Computed values

[PBEsol on HSE06 geometries] wurtzite AlN, C substitutional on Al, charge +2, spin 1/2, about Cs symmetry, nucleus: Al with 4 N at 1.87 to 1.90 Å, 1.9 Å from the atom with the most spin (remark: the isotropic part lacks core polarization): isotropic ²⁷Al HFCC = -21.9 MHz, b(²⁷Al) = (A_∥ − A_iso)/2 = 1.22 MHz
[HSE06 hybrid DFT] corundum (Al2O3), interstitial W, charge +1, spin 1/2, about Ci symmetry, nucleus: Al with 6 O at 1.83 to 1.98 Å, 3.69 Å from the atom with the most spin, mean of 2 alike (remark: the isotropic part lacks core polarization): isotropic ²⁷Al HFCC = 3.57 MHz, b(²⁷Al) = (A_∥ − A_iso)/2 = 0.55 MHz